First-principles data

| compound | symmetry | method | average Bader charge of Na [e] | average Bader charge of W [e] | average Bader charge of O [e] | average Bader charge of F [e] |
|---|---|---|---|---|---|---|
| Na2WO2F4 | Pbcn | r2SCAN | 0.91 | 3.21 | -1.02 | -0.75 |